1. NiO (R-3m), -2.25% uniaxial strain along [11-20], other dimensions held: GGA-PBEsol average nearest-neighbor distance ⟨d_NN⟩ 2.037 Å, minimum distance from Ni to its nearest neighbors 2.037 Å, longest Ni–X distance (X = first-shell neighbor) 2.060 Å
2. Zn2SCl2 (P-3m1): LDA softest optical mode frequency at q = 0 (negative if unstable) 79.26 cm⁻¹
3. Cd3Sn (No. 221): HISS K_0 53 GPa
4. BaCa3CdTe5 (No. 8): HSE conduction-band effective mass 0.66 m_e